[r²SCAN] beta-tantalum heminitride, Si at infinite dilution (remark: it replaces N; with a chemical potential of -3.08 eV for the replaced atom): solution energy referenced to the solute's elemental chemical potential = 2.10 eV
[r²SCAN] CaRu2Ge2 [I4/mmm], dilute P solute (remark: it replaces Ge; with a chemical potential of -1.0 eV for the replaced atom): solution energy referenced to the solute's elemental chemical potential = -2.40 eV
[r²SCAN+rVV10] monoclinic molybdenum(IV) telluride, Sn at infinite dilution (remark: it replaces Te; with a chemical potential of -0.29 eV for the replaced atom): solution energy referenced to the solute's elemental chemical potential = 0.54 eV
[r²SCAN+rVV10] LaScSb [I4/mmm], dilute Mn solute (remark: it replaces Sb; with a chemical potential of -3.01 eV for the replaced atom): solution energy referenced to the solute's elemental chemical potential = 0.50 eV
[r²SCAN] ordered TiGe0.25Si0.75 [P21/m, monoclinic], Co at infinite dilution (remark: it replaces Ge; with a chemical potential of 0.0 eV for the replaced atom): solution energy referenced to the solute's elemental chemical potential = 0.97 eV
[r²SCAN] B20 cobalt monosilicide [P213, cubic], Nb at infinite dilution (remark: it replaces Si; with a chemical potential of -0.96 eV for the replaced atom): solution energy referenced to the solute's elemental chemical potential = 0.75 eV
[r²SCAN] Ni3 Pt1 Si4 [P21/m, monoclinic], dilute point defect B(Si) (remark: with a chemical potential of -0.31 eV for the replaced atom): solution energy referenced to the solute's elemental chemical potential = 0.95 eV
[r²SCAN] Cu3 Sn1 [P63/mmc, hexagonal], Sc at infinite dilution (remark: it replaces Sn; with a chemical potential of 0.0 eV for the replaced atom): solution energy referenced to the solute's elemental chemical potential = -0.57 eV
[r²SCAN] L12 Mn3Ge, Sr at infinite dilution (remark: it replaces Mn; with a chemical potential of -0.05 eV for the replaced atom): solution energy referenced to the solute's elemental chemical potential = 3.09 eV
[r²SCAN] orthorhombic copper germanium selenide, As at infinite dilution (remark: it replaces Se; with a chemical potential of -0.48 eV for the replaced atom): solution energy referenced to the solute's elemental chemical potential = -0.13 eV
[r²SCAN] Rh1 Sm1 Sn1 [P-62m, hexagonal], Zn at infinite dilution (remark: it replaces Sn; with a chemical potential of -1.19 eV for the replaced atom): solution energy referenced to the solute's elemental chemical potential = -0.41 eV
[r²SCAN] L12 ScAl3 [Pm-3m], dilute Nb solute (remark: it replaces Sc; with a chemical potential of -1.92 eV for the replaced atom): solution energy referenced to the solute's elemental chemical potential = -1.35 eV
[r²SCAN] Al8 C7 Zr1 [R-3m, rhombohedral], Si at infinite dilution (remark: it replaces Al; with a chemical potential of -0.39 eV for the replaced atom): solution energy referenced to the solute's elemental chemical potential = -1.14 eV
[r²SCAN] C1 Ga1 V2 [P63/mmc, hexagonal], S at infinite dilution (remark: it replaces Ga; with a chemical potential of -0.66 eV for the replaced atom): solution energy referenced to the solute's elemental chemical potential = -0.30 eV
[r²SCAN] In5 Pr1 Rh1 [P4/mmm, tetragonal], Al at infinite dilution (remark: it replaces In; with a chemical potential of -0.39 eV for the replaced atom): solution energy referenced to the solute's elemental chemical potential = -0.34 eV
[r²SCAN] FeNi3 [I4/mmm], dilute S solute (remark: it replaces Ni; with a chemical potential of -0.05 eV for the replaced atom): solution energy referenced to the solute's elemental chemical potential = 0.57 eV
[r²SCAN] C49 HfSi2 [Cmcm], dilute Sb solute (remark: it replaces Si; with a chemical potential of 0.0 eV for the replaced atom): solution energy referenced to the solute's elemental chemical potential = 1.19 eV
[r²SCAN] Bi1 Gd2 O2 [I4/mmm, tetragonal], Ca at infinite dilution (remark: it replaces Gd; with a chemical potential of -2.88 eV for the replaced atom): solution energy referenced to the solute's elemental chemical potential = -1.88 eV
[r²SCAN] β-molybdenum diboride, Sb at infinite dilution (remark: it replaces B; with a chemical potential of -0.3 eV for the replaced atom): solution energy referenced to the solute's elemental chemical potential = 4.92 eV
[r²SCAN] B9 N1 Sc1 [R-3m, rhombohedral], dilute point defect O(N) (remark: with a chemical potential of -3.19 eV for the replaced atom): solution energy referenced to the solute's elemental chemical potential = -3.29 eV
[r²SCAN] orthorhombic NiGe [Pnma], dilute As solute (remark: it replaces Ge; with a chemical potential of -0.23 eV for the replaced atom): solution energy referenced to the solute's elemental chemical potential = -0.18 eV
[r²SCAN] B27 titanium monosilicide, Bi at infinite dilution (remark: it replaces Si; with a chemical potential of -0.59 eV for the replaced atom): solution energy referenced to the solute's elemental chemical potential = 2.84 eV
[r²SCAN] niobium(II) oxide [Pm-3m, cubic], dilute point defect Hf(Nb) (remark: with a chemical potential of -0.38 eV for the replaced atom): solution energy referenced to the solute's elemental chemical potential = -1.52 eV
[r²SCAN] Mo3 S4 [R-3, rhombohedral], Al at infinite dilution (remark: it replaces Mo; with a chemical potential of 0.0 eV for the replaced atom): solution energy referenced to the solute's elemental chemical potential = 0.46 eV